Calculated properties

We ran detailed balance with unit sticking on rev-vdW-DF2 on CH2CO on Ru(0001) (remark: this method missed its lab check on binding energies) and found that its log10 of the desorption rate constant in s⁻¹ (200 °C) is -3.8, its log10 of the desorption rate constant in s⁻¹ (300 °C) is -0.1 and its log10 of the desorption rate constant in s⁻¹ (400 °C) is 2.5.
We ran DFT-HSE06 on the V(C)-O(C) associate in 4H-SiC (P6_3mc) (charge-state-specific ground-state geometry) (remark: not checked against measurements) and found that its transition level above the valence band top at a hydrostatic volume change of -1.5% (+1/0) is 1.783 eV, its transition level above the valence band top at a hydrostatic volume change of +1.5% (+1/0) is 1.754 eV, its transition level above the valence band top at -2% biaxial strain in the (001) plane (+1/0) is 1.811 eV, its transition level above the valence band top at +2% biaxial strain in the (001) plane (+1/0) is 1.575 eV, its transition level above the valence band top at -1% strain under uniaxial stress along [100] in the most favourable orientation (+1/0) is 1.703 eV and its transition level above the valence band top at +1% strain under uniaxial stress along [100] in the most favourable orientation (+1/0) is 1.669 eV.
We ran CCSD(T)//ωB97X-D3(BJ) on the gas-phase dissociative electron attachment e⁻ + ZrCl2(NH2) → ZrCl2 + NH2⁻ (remark: not checked against measurements) and found that its thermochemical threshold energy at 0 K is 3.88 eV.
We ran HSE06 on r2SCAN geometries on an O atom (bonded to 2 In, 1 Ga and 1 Zn; 3.38 Å from the defect) at interstitial H (charge +1; as a hydroxyl; nearest metals Zn at 2.4 Å, In at 2.4 Å, Zn at 2.5 Å, Zn at 2.7 Å and Zn at 2.7 Å) in amorphous In-Ga-Zn-O (In:Ga:Zn = 1:3:2) (remark: such values missed their lab check; a learned potential made the glass) and found that its quadrupole coupling C_Q of ¹⁷O is -2.73 MHz.
When *CH3N(CH)CH2 → *CH3N(CH)CH + *H over Mo(110) is calculated with harmonic transition-state theory on RPBE//rev-vdW-DF2, the log10 of the forward rate constant in s⁻¹ (200 °C) is 8.7, the log10 of the forward rate constant in s⁻¹ (300 °C) is 9.5, the log10 of the forward rate constant in s⁻¹ (400 °C) is 10.0 and the log10 of the backward rate constant in s⁻¹ (300 °C, per site at unit coverages) is 5.5.
We ran DFT-r2SCAN on the O(i)-Zr(Hf) associate in monoclinic HfO2 (P2_1/c) (charge +2, C1 symmetry, atom: the defect's O, with 2 O and 2 Hf as neighbours) and found that its single-atom (Einstein) wavenumber (stiffest axis, with all other atoms held) is 629 cm-1, its single-atom (Einstein) wavenumber (middle axis, with all other atoms held) is 488 cm-1 and its single-atom (Einstein) wavenumber (softest axis, with all other atoms held) is 347 cm-1.
We ran B2GP-PLYP-D3(BJ)//ωB97X-D3(BJ) on the gas-phase dissociative electron attachment e⁻ + MnOCl → MnCl + O⁻ (remark: not checked against measurements) and found that its thermochemical threshold energy at 0 K is 2.40 eV.
When the fcc Cu(111) / 7 atomic planes of N-terminated rock-salt TaN(111) / fcc Cu(111) junction (listed from the bottom up, matched at 13:9:13 surface cells, strained by up to 1.5%, each crystal's close-packed rows turned from the last one's by 14° then 14°, the two leads aligned) is calculated with DFT-r2SCAN (remark: an idealized interface; a layer is distorted or partly rebuilt), the net Bader charge per area of the lower Cu is 3.7 e/nm², the net Bader charge per area of the TaN is -6.6 e/nm² and the net Bader charge per area of the upper Cu is 2.9 e/nm².